Calculated properties

rev-vdW-DF2 run on SiH2I adsorbed on the Co/Si-terminated (100) surface of CoSi precovered with 1.3 iPr-amd per nm², 1.56 nm² cell, iPr-amd: N,N'-diisopropylacetamidinate finished: shortest bond from adsorbate Si to surface Co = 2.23 Å, shortest bond from adsorbate Si to surface Si = 2.59 Å, shortest bond from adsorbate H to surface Co = 1.58 Å, shortest bond from adsorbate I to surface Co = 2.65 Å, longest Si-H bond length within the adsorbate = 1.75 Å, Si-I bond length within the adsorbate = 2.79 Å